AgBSe2, Ge_B in a sheet, 1/8 substitution | HSE06 | computed largest Eg near the Fermi energy: 1.046 eV | computed energy separation between the highest filled and lowest empty states: 0.849 eV | total magnetization of the cell: 1 Bohr magnetons | largest local spin magnetic moment μ_spin: 0.147 Bohr magnetons
orthorhombic CsHg2GaTe4 (space group I222) | HSE06 | computed largest Eg near the Fermi energy: 2.050 eV | computed energy separation between the highest filled and lowest empty states: 2.050 eV
CuIn4AlSe8 (space group P-42m), S substituting for Se (next to 1 Cu and 2 In), 1 in 16 | DD-r²SCANH | computed largest Eg near the Fermi energy: 1.409 eV | computed energy separation between the highest filled and lowest empty states: 1.409 eV
Na20Pd10S19O (space group Cm) | HSE06 | computed largest Eg near the Fermi energy: 2.093 eV | computed energy separation between the highest filled and lowest empty states: 2.093 eV
orthorhombic In8PAs3Sb4 (space group Pmm2) | HSE06 | computed largest Eg near the Fermi energy: 0.256 eV | computed energy separation between the highest filled and lowest empty states: 0.256 eV
rhombohedral perovskite BiAlO3 | RS-DDH | computed largest Eg near the Fermi energy: 4.140 eV | computed energy separation between the highest filled and lowest empty states: 4.140 eV
triclinic RbAuS2O8 (space group P-1), neutral V_O (site 1 of 4), calculated in a cell of 36 atoms | DD-RSH-CAM | computed largest Eg near the Fermi energy: 5.776 eV | computed energy separation between the highest filled and lowest empty states: 5.776 eV
2H-CuAlO2, Ru_Al, dopant: Ru, 25% | HSE06 (remark: doubtful: a hybrid seldom loses a moment, so this one has probably kept a false state from its start) | computed largest Eg near the Fermi energy: 1.742 eV | computed energy separation between the highest filled and lowest empty states: 0.000 eV | total magnetization of the cell: 0.000 Bohr magnetons | largest local spin magnetic moment μ_spin: 0.000 Bohr magnetons
cubic LiZrRhSn (space group F-43m), neutral V_Rh, calculated in a cell of 32 atoms | GGA-PBEsol | computed largest Eg near the Fermi energy: 0.804 eV | computed energy separation between the highest filled and lowest empty states: 0.000 eV
monoclinic Cu3Ga3Se2Te4 (space group Cc), neutral V_Ga (next to 3 Se and 1 Te), calculated in a cell of 24 atoms | r²SCAN | computed largest Eg near the Fermi energy: 0.740 eV | computed energy separation between the highest filled and lowest empty states: 0.000 eV
rhombohedral Ga2PbBr6 (space group R3), neutral V_Br (site 2 of 2), calculated in a cell of 36 atoms | HSE06+D3(BJ) (remark: doubtful) | computed largest Eg near the Fermi energy: 1.293 eV
tetragonal AgAlGeS4 (space group I-4), neutral V_Al, calculated in a cell of 35 atoms | HSE06 (remark: doubtful: the run may have ended in a false, metastable or unconverged electronic or spin state) | computed largest Eg near the Fermi energy: 3.086 eV | computed energy separation between the highest filled and lowest empty states: 0.000 eV